r2SCAN run on Li-Mg-Ga compound LiMg3Ga3 [C2/m] finished: cell volume per atom = 18.9 Å³/atom
r2SCAN+rVV10 run on rubidium holmium bromide RbHoBr4 [C2/c], (331) surface plane finished: surface energy = 0.15 J m⁻²
r2SCAN run on K-Mg-Ga compound KMg5Ga3 [Cmcm] finished: B0 = 34 GPa
r2SCAN run on neodymium iron germanide NdFeGe2 [P21/m] finished: density = 7.44 g cm⁻³, formation energy with respect to competing phases = 53 meV atom⁻¹, DOS at EF = 0.55 per eV per atom